DFT results

At the r2SCAN+rVV10 level, monoclinic RaGeO$_{3}$ in C2/c shows a volumetric mass density of 5.99 g/cm³, a decomposition energy (negative if stable) of -5 meV/atom and an atomisation energy per atom of 5.33 eV atom⁻¹. According to GGA-PBEsol, tetragonal Cu$_{2}$CaNaSb$_{4}$ in P4mm has a volumetric mass density of 6.10 g/cm³ and a density of states at the Fermi level of 0.55 per eV per atom. Experiment gives FeF2 (P42/mnm) a cohesive energy of 4.29 eV per atom (heats of formation). Experiment gives FeF2 (rutile, P42/mnm) a density of 4.28 g/cm³. At the r2SCAN meta-GGA level, orthorhombic FeF$_{2}$ (iron(II) fluoride) in Pbca shows a volumetric mass density of 4.66 g/cm³, a decomposition energy (negative if stable) of 33 meV/atom and an atomisation energy per atom of 4.48 eV atom⁻¹. According to r2SCAN+rVV10, monoclinic Bi$_{6}$NiBr in Cm (spin-restricted) has a volumetric mass density of 9.23 g/cm³, an atomisation energy per atom of 2.81 eV atom⁻¹ and a density of states at the Fermi level of 0.269 per eV per atom. When MnF2 (P42/mnm) is measured, the density is 3.98 g/cm³ (given as specific gravity). At the r2SCAN+U level, tetragonal MnF$_{2}$ (manganese(II) fluoride) in P4$_{2}$/nmc shows a volumetric mass density of 4.39 g/cm³. According to r2SCAN meta-GGA, hexagonal ZrInS$_{2}$ in P6$_{3}$/mmc has a volumetric mass density of 4.52 g/cm³, an atomisation energy per atom of 4.82 eV atom⁻¹ and a density of states at the Fermi level of 0.439 per eV per atom. At the r2SCAN meta-GGA level, hexagonal Ni$_{3}$Nb$_{2}$Ge in P6$_{3}$/mmc shows a volumetric mass density of 9.04 g/cm³, a decomposition energy (negative if stable) of 26 meV/atom, an atomisation energy per atom of 5.50 eV atom⁻¹ and a density of states at the Fermi level of 0.52 per eV per atom. As measured, Nb4Na2O11 (C2/c) has a density of 4.75 g/cm³ (directly measured density). According to DFT-LDA, orthorhombic Nb$_{4}$Na$_{2}$O$_{11}$ in Cmm2 has a volumetric mass density of 4.59 g/cm³. At the rev-vdW-DF2 level, orthorhombic YSr$_{2}$H$_{7}$ in Immm shows a volumetric mass density of 3.51 g/cm³. At the r2SCAN+rVV10 level, hexagonal Pd$_{3}$Sr$_{3}$GeP$_{2}$ in P-6m2 shows a volumetric mass density of 5.87 g/cm³, a decomposition energy (negative if stable) of 26 meV/atom, an atomisation energy per atom of 4.35 eV atom⁻¹ and a density of states at the Fermi level of 0.48 per eV per atom. At the r2SCAN+rVV10 level, SrGaSbSe4 in Ama2 shows a volumetric mass density of 5.00 g/cm³, a decomposition energy (negative if stable) of 69 meV/atom and an atomisation energy per atom of 3.65 eV atom⁻¹. At the r2SCAN meta-GGA level, rhombohedral Ag$_{3}$K$_{3}$As$_{2}$ in R-3m shows a volumetric mass density of 4.44 g/cm³, a decomposition energy (negative if stable) of -47 meV/atom and an atomisation energy per atom of 2.56 eV atom⁻¹. According to r2SCAN meta-GGA, rhombohedral BaZn$_{3}$V$_{2}$O$_{10}$H$_{2}$ in R-3m has a volumetric mass density of 4.65 g/cm³, a decomposition energy (negative if stable) of -15 meV/atom and an atomisation energy per atom of 4.90 eV atom⁻¹. At the GGA-PBE level, cubic PtK$_{6}$Te$_{2}$ in Fm-3m shows a volumetric mass density of 3.07 g/cm³, a decomposition energy (negative if stable) of 260 meV/atom and an atomisation energy per atom of 2.19 eV atom⁻¹. According to r2SCAN meta-GGA, tetragonal Al$_{3}$BaSi in I4mm has a volumetric mass density of 3.64 g/cm³, a decomposition energy (negative if stable) of 49 meV/atom, an atomisation energy per atom of 3.77 eV atom⁻¹ and a density of states at the Fermi level of 0.31 per eV per atom. At the GGA-PBEsol level, NaW2O6 in I4/mmm shows a volumetric mass density of 7.20 g/cm³ and a density of states at the Fermi level of 0.15 per eV per atom.